Computed values

Formula; Case; Method; Remark; Mean internuclear distance r of the bonds taking part in the stretch [Å]; Bond-parallel Cartesian force constant k_∥ between the two bonded atoms [eV/Å²]
α-cristobalite SiO2(101) with 4.9 single silanols per nm²; band of the free O-H stretch of hydrogen-bonded OH2 bonded to Mg (one mode per cell) at the reacting site before the step Mg-O-H* + Hf(NMe2)4 → Mg-O-Hf(NMe2)3* + HNMe2 (earlier: MgCp2 binds at O-H and loses Cp as CpH, then H2O replaces the grafted group's Cp with OH, releasing CpH), 1.6 nm² cell; r²SCAN+rVV10; other bonds also changed, which the equation doesn't show; 0.961; 49.8